Computed values

The etch step (*O)2SiF2 + HF(g) + NH3(g) → (*O)SiF3 + *OH + NH3(g) (HF breaking the Si-O back bond, with NH3 as the proton's relay) on amorphous SiO2 with an areal fluorine density of 4.1 atoms/nm² (at the Si that starts bonded to F at 1.56, F at 1.58, O at 1.60 and O at 1.61 Å, whose 1.61 Å bond breaks, 1.45 nm² cell) was studied in rev-vdW-DF2//r²SCAN+rVV10 (remark: r2SCAN+rVV10 missed its lab check on barriers; a barrierless path may exist; a higher saddle may lie on the way; one patch of a glass that a learned potential made; one site of one small amorphous model; the saddle covers only a later part of the step; the surface is metastable, as it has a lower form), where its energy of the transition state with respect to the infinitely separated reactants equals -1.02 eV.
The reaction Al-O + H2O → Al-OH + H-O of one molecule with one Al-O bond in amorphous Al2O3 (at one 1.95 Å bond picked as typical, with the attacked Al bonded to 5 O, and the leaving O to 3 Al at angles of 98° and 121° to the bond) was studied in PBE0-D3(BJ) on r²SCAN+rVV10 geometries (remark: barely checked against measurements; a learned potential made the glass; other bonds change too; probably about 0.2 eV too low, to judge by coupled cluster on molecules; the search is unsure in glasses with a metal; includes a lasting rearrangement of the glass), where its relative TS energy ΔE_TS (w.r.t. the gas-phase reactant and guest-free glass) equals 2.02 eV.
The reaction Si-N + NH3 → Si-NH2 + H-N of one molecule with one Si-N bond in SiN:H (Si-rich, amorphous, H content 13 at.%, model Si52N56H16) (mean over 3 typical bonds) was studied in r²SCAN on r²SCAN+rVV10 geometries (remark: barely checked against measurements; the glass is a bond-switching model; probably about 0.2 eV too low, to judge by coupled cluster on molecules; many such bonds gave no path; at some sites the attacked bond doesn't fully break; at some sites it includes a lasting rearrangement of the glass; at some sites a higher saddle may lie on the way), where its relative TS energy ΔE_TS (w.r.t. the gas-phase reactant and guest-free glass) equals 2.80 eV.
Within PBE0-D3(BJ) on r²SCAN+rVV10 geometries, the reaction P=O + HF → P(F)-OH of one molecule with one P=O bond in borophosphosilicate glass with three B and two P to 14 Si (modelled as Si28B6P4O75) (at one 1.46 Å bond picked for a low transition state and for a low product, with the attacked P bonded to 4 O, and the double bond's O to 1 P) (remark: barely checked against measurements; the glass is a bond-switching model; other bonds change too; probably about 0.2 eV too low, to judge by coupled cluster on molecules; the highest of 2 saddles) is found to have a relative TS energy ΔE_TS (w.r.t. the gas-phase reactant and guest-free glass) of 0.19 eV and a transition-state energy above the molecule's lowest state beside the bond of 0.58 eV.
The reaction HfCp2Cl2 → Hf(C5H5)2Cl* + Cl* (HfCp2Cl2 = dichlorobis(cyclopentadienyl)hafnium) at a full inhibitor layer of acetylacetone (enol) (bound by Hacac → C5H7O2* + ½ H2; 2.5 per nm²) on clean Ru(0001) surface (1.57 nm² cell) was studied in optB88-vdW//r²SCAN+rVV10 (remark: not checked against measurements; from a constrained structure, not a true saddle; the inhibitors move aside, over an unknown barrier; the top may be a constrained point on the way into the layer), where its energy of the transition state with respect to the separated reactants equals -0.25 eV, its barrier height measured from the adsorbed state equals 0.87 eV and its transition-state destabilization by the inhibitor (positive if raised), inhibited minus uninhibited surface at their respective best sites equals 1.28 eV.
Within r²SCAN+rVV10, the reaction Ru(tmm)(CO)3 → Ru(tmm)(CO)2* + CO* (Ru(tmm)(CO)3 = tricarbonyl(trimethylenemethane)ruthenium) on clean W(110) surface (1.13 nm² cell) (remark: this method missed its lab check on barriers) is found to have an energy of the transition state with respect to the separated reactants of -5.73 eV.
The reaction C4H10O3P* + H2O → BuPO3H2 + OH* at a full inhibitor layer of butylphosphonic acid (bound by BuPO3H2 → PC4H10O3* + ½ H2; 5.4 per nm²) on clean Cu(111) surface (1.48 nm² cell) was studied in rev-vdW-DF2//r²SCAN+rVV10 (remark: r2SCAN+rVV10 missed its lab check on layers' densities and losses; other bonds change too), where its energy of the transition state with respect to the separated reactants equals 0.73 eV, its ΔE_r for forming the adsorbed products from the non-interacting reactants equals 0.28 eV, its ΔE_rxn (separated reactants → separated products) equals 1.50 eV and its gaseous product desorption energy equals 1.22 eV.
The reaction N-H* + HfCp(OMe)3 → N-Hf(C5H5)(OMe)2* + MeOH (HfCp(OMe)3 = (cyclopentadienyl)trimethoxohafnium) at a full inhibitor layer of acetic acid (bound by AcOH + NH2* → C2H3O2* + NH3; 4.3 per nm²) on a-Si3N4 with 4.3 NH2/nm² and 4.3 NH/nm² (1.16 nm² cell) was studied in ωB97M-V//r²SCAN+rVV10 (remark: not checked against measurements; its edge-sharing tetrahedra may be unusually reactive; one patch of a glass that a learned potential made; the slab has a lower form), where its energy of the transition state with respect to the separated reactants equals 0.38 eV, its barrier height measured from the adsorbed state equals 1.35 eV, its transition-state destabilization by the inhibitor (positive if raised), inhibited minus uninhibited surface at their respective best sites equals 0.99 eV, its ΔE_r for forming the adsorbed products from the non-interacting reactants equals 0.22 eV and its ΔE_rxn (separated reactants → separated products) equals 0.46 eV.
Within rev-vdW-DF2//r²SCAN+rVV10, the reaction W(CO)6 → W(CO)5* + CO* at a full inhibitor layer of butanethiol (bound by BuSH → C4H9S* + ½ H2; 5.6 per nm²) on bare TiN(100) (1.78 nm² cell) (remark: not checked against measurements; from a constrained structure, not a true saddle; the inhibitors move aside, over an unknown barrier; the reference layer relaxed to a lower form) is found to have an energy of the transition state with respect to the separated reactants of 5.62 eV and a transition-state destabilization by the inhibitor (positive if raised), inhibited minus uninhibited surface at their respective best sites of 6.23 eV.
Within HSE06-D3(BJ)//r²SCAN+rVV10, the reaction GaCH3(g) + NH2* → NH(GaH(CH3))* (insertion in a surface bond) at a surface Al atom on AlN(0001) surface with spectator H adatoms away from the reaction site (H on three top atoms in four, a neighbouring Al bears H, 1.00 nm² cell) (remark: not checked against measurements; a higher saddle may lie on the way; the surface rearranged as it relaxed) is found to have an E_TS − E(separated reactants) of 0.00 eV and a reverse barrier height E_b,rev of 2.27 eV.
The reaction Ru(tmm)(CO)3 → Ru(tmm)(CO)2* + CO (Ru(tmm)(CO)3 = tricarbonyl(trimethylenemethane)ruthenium) at a full inhibitor layer of butanethiol (bound by BuSH + OH* → C4H9S* + H2O; 3.3 per nm²) on amorphous HfO2 with 6.7 OH/nm² (1.19 nm² cell) was studied in rev-vdW-DF2//r²SCAN+rVV10 (remark: not checked against measurements; a structure isn't fully relaxed; from a constrained structure, not a true saddle; one patch of a glass that a learned potential made), where its energy of the transition state with respect to the separated reactants equals 3.33 eV, its barrier height measured from the adsorbed state equals 3.88 eV and its transition-state destabilization by the inhibitor (positive if raised), inhibited minus uninhibited surface at their respective best sites equals 2.44 eV.
The reaction Si-O + HCl → Si-Cl + H-O of one molecule with one Si-O bond in porous organosilicate glass (SiCOH) with two methyl groups to three Si (modelled as Si27C18O45H54) (at one 1.63 Å bond picked for a low transition state, with the attacked Si bonded to 3 O and 1 C, and the leaving O to 2 Si at an angle of 144° to the bond) was studied in PBE0-D3(BJ) on r²SCAN+rVV10 geometries (remark: barely checked against measurements; the glass is a bond-switching model; probably about 0.2 eV too low, to judge by coupled cluster on molecules), where its relative TS energy ΔE_TS (w.r.t. the gas-phase reactant and guest-free glass) equals 0.89 eV and its transition-state energy above the molecule's lowest state beside the bond equals 1.21 eV.